Simulation summary

According to HISS, O interstitial defect in a low-density amorphous InGaZnO4 network (5.24 g cm⁻³) (peroxo site, q = 0 geometry: d(O–Ga) = 1.89 Å, d(O–Zn) = 2.11 Å, d(O′–Ga) = 1.93 Å, d(O′–Zn) = 2.18 Å) (remark: a learned potential made the glass; not checked against measurements, and a related check on crystals missed; a single hole may be bound too weakly; one site in one model; a lower form of another sort isn't counted) has an effective correlation energy U_eff of -1.84 eV.